With HSE12, we obtain for AgRu7 in P4/mmm a density of states within about 0.2 eV of the Fermi level of 0.725 states/eV per atom, a shear modulus (Hill average) of 158.8 GPa, a Young's modulus (Hill average) of 400.0 GPa, an elastic constant C11 of 595.7 GPa, an elastic constant C12 of 70.65 GPa and an elastic constant C13 of 193.9 GPa.
With DFT-HSE06, we obtain for HfZrN₂ in Pmma, No. 51 a density of states within about 0.2 eV of the Fermi level of 0.189 states/eV per atom.
With DFT-PBEsol, we obtain for Hf₃MoCN₃ in Amm2, No. 38 a density of states within about 0.2 eV of the Fermi level of 0.330 states/eV per atom.
With r2SCAN+rVV10, we obtain for LaNiAl₄Ge₂ in R3̄m, No. 166 a density of states within about 0.2 eV of the Fermi level of 0.197 states/eV per atom.
Calculations on La2ZnIn in Pmm2 with BLYP yield a density of states within about 0.2 eV of the Fermi level of 0.926 states/eV per atom and a mean Fermi velocity of 2.419 10⁵ m/s.
Calculations on MgYAlPb₂ in P3m1, No. 156 with r2SCAN+SOC yield a density of states within about 0.2 eV of the Fermi level of 0.177 states/eV per atom.
Calculations on TiPS in P4/nmm, No. 129 with HISS yield a density of states within about 0.2 eV of the Fermi level of 0.301 states/eV per atom.
Calculations on ZnCo2Ga in Fm-3m with DFT-r2SCAN yield a density of states within about 0.2 eV of the Fermi level of 0.434 states/eV per atom and a mean Fermi velocity of 4.768 10⁵ m/s.
Calculations on PtLi2In in P4/mmm (on the lattice of PtAu2In) with DFT-r2SCAN yield a density of states within about 0.2 eV of the Fermi level of 0.326 states/eV per atom, a mean Fermi velocity of 8.593 10⁵ m/s, a Drude plasma energy (mean over directions) of 6.617 eV, a Drude plasma energy (in the basal plane) of 7.035 eV, a Drude plasma energy (along c) of 5.688 eV and a resistivity times mean free path, ρλ (mean over directions) of 11.51 10⁻¹⁶ Ω m².
With HSE03, we obtain for ZrTa in P4/nmm, No. 129 (in the unit cell of ZrMo) a density of states within about 0.2 eV of the Fermi level of 1.012 states/eV per atom and a mean Fermi velocity of 4.497 10⁵ m/s.
Calculations on PdNi in Pm3̄m, No. 221 with r2SCAN+rVV10 yield a density of states within about 0.2 eV of the Fermi level of 0.929 states/eV per atom, a mean Fermi velocity of 4.344 10⁵ m/s, a spin polarisation near the Fermi level of -76.24 % and a largest spin moment on one atom of 0.944 μB.
With DFT-r2SCAN, we obtain for delafossite PtCoO₂ (+2.4% biaxial strain in (0001), no Poisson relaxation) (remark: doubtful: the average over energy may be far from the value at the Fermi level itself, and can even change the other way) a density of states within about 0.2 eV of the Fermi level of 0.106 states/eV per atom.
With OFR2, we obtain for InSnBi in F4̄3m, No. 216 a density of states within about 0.2 eV of the Fermi level of 0.668 states/eV per atom and a mean Fermi velocity of 8.984 10⁵ m/s.
With SCAN, we obtain for LaCu₂AsP in I4mm, No. 107 (in the unit cell of LaRu₂AsP) a density of states within about 0.2 eV of the Fermi level of 0.333 states/eV per atom.
Calculations on Ca2Pt3Sb in R-3m with HISS+SOC yield a density of states within about 0.2 eV of the Fermi level of 0.380 states/eV per atom.
With DFT-HSE06, we obtain for Ga₂N in R3̄m, No. 166 a density of states within about 0.2 eV of the Fermi level of 0.160 states/eV per atom.
With DFT-r2SCAN, we obtain for BaIrRhO6 in P312 (+1% uniaxial strain along [0001]) a density of states within about 0.2 eV of the Fermi level of 0.468 states/eV per atom, an energy relative to the unstrained cell of 0.354 meV/atom and a uniaxial stress, positive in tension of 0.796 GPa.
Calculations on Co₄HfNbSi₄ in Cmmm, No. 65 (+2.4% strain along the [100] axis, no transverse cell relaxation) with DFT-HSE06 yield a density of states within about 0.2 eV of the Fermi level of 0.310 states/eV per atom, an energy relative to the unstrained cell of 9.315 meV/atom and a uniaxial stress, positive in tension of 9.419 GPa.
With DFT-r2SCAN, we obtain for W₇Ir in C2/m, No. 12 a density of states within about 0.2 eV of the Fermi level of 0.682 states/eV per atom.
With DFT-HSE06, we obtain for NbCuZn in P6̄m2, No. 187 a density of states within about 0.2 eV of the Fermi level of 0.505 states/eV per atom and a mean Fermi velocity of 3.802 10⁵ m/s.
With WC, we obtain for WPtRh in I4mm a density of states within about 0.2 eV of the Fermi level of 0.735 states/eV per atom and a mean Fermi velocity of 5.115 10⁵ m/s.
Calculations on HfRh2Zn in Pmmm (on the lattice of TaRh2Zn) with r2SCAN-L yield a density of states within about 0.2 eV of the Fermi level of 0.306 states/eV per atom and a mean Fermi velocity of 5.816 10⁵ m/s.
With r2SCAN+SOC, we obtain for IrAgCu₂Al₄ in Cmm2, No. 35 a density of states within about 0.2 eV of the Fermi level of 0.271 states/eV per atom.
With LDA+SOC, we obtain for 1T-TiTe2 in P-3m1 (+4.5% shear strain between [1-100] and [11-20]) a density of states within about 0.2 eV of the Fermi level of 0.533 states/eV per atom and a mean Fermi velocity of 3.770 10⁵ m/s.
Calculations on TaAl in P6̄m2, No. 187 with DFT-r2SCAN yield a density of states within about 0.2 eV of the Fermi level of 0.431 states/eV per atom, a mean Fermi velocity of 6.351 10⁵ m/s, a Drude plasma energy (mean over directions) of 5.534 eV, a Drude plasma energy (in the basal plane) of 6.350 eV, a Drude plasma energy (along c) of 3.348 eV and a resistivity times mean free path, ρλ (mean over directions) of 11.46 10⁻¹⁶ Ω m².
With DFT (LDA), we obtain for InCu in P6₃/mmc, No. 194 a density of states within about 0.2 eV of the Fermi level of 0.426 states/eV per atom and a mean Fermi velocity of 10.57 10⁵ m/s.
Calculations on Pd₂Fe₇ in P3̄1m, No. 162 with DFT-r2SCAN yield a density of states within about 0.2 eV of the Fermi level of 0.518 states/eV per atom, a spin polarisation near the Fermi level of -51.89 % and a largest spin moment on one atom of 3.070 μB.
Calculations on molybdenum monoarsenide in P6̄m2, No. 187 (-1% [0001] uniaxial strain) with HSEsol+SOC yield a density of states within about 0.2 eV of the Fermi level of 0.340 states/eV per atom and a mean Fermi velocity of 6.793 10⁵ m/s.
With rSCAN, we obtain for PdGaIn4 in P4/mmm (remark: doubtful) a density of states within about 0.2 eV of the Fermi level of 0.297 states/eV per atom.
Calculations on Sc₂AlP in Cmcm, No. 63 with rVV10 yield a density of states within about 0.2 eV of the Fermi level of 0.409 states/eV per atom.
With DFT-PBEsol, we obtain for TiV₃ in P4/mmm, No. 123 a density of states within about 0.2 eV of the Fermi level of 1.953 states/eV per atom and a mean Fermi velocity of 3.110 10⁵ m/s.
With DFT-PBEsol, we obtain for silver aluminium telluride in Pmn2₁, No. 31 (-0.8% isotropic strain within the (100) plane) a density of states within about 0.2 eV of the Fermi level of 0.034 states/eV per atom, an energy relative to the unstrained cell of 0.829 meV/atom and a mean in-plane stress, positive in tension of -0.541 GPa.